Computed values

Formula, Space group, Theory, E_onset (α = 10 μm⁻¹) [eV], Reflectivity at 589 nm [%], 589 nm refractive index, Extinction coefficient k at 589 nm, 193 nm refractive index, Extinction coefficient k at 193 nm
Zn3TeSe2, I212121, EV93, 2.640, 31.81, 3.577, 0.183, 1.600, 2.224
Be3Ge4MgP8, C2, GW (G₀W₀@r2SCAN), 3.091, 28.39, 3.281, 0.004, 2.151, 2.952
FrLiAg2S2, C2/m, HSE06, 3.735, 10.57, 1.963, 0.000, 1.425, 1.119
Al6As5N, P31m, r2SCAN, 3.162, 27.81, 3.231, 0.044, 1.781, 2.726